MgHg₂S₃ [Cmc2₁]; HSE06; me* 0.17 m_e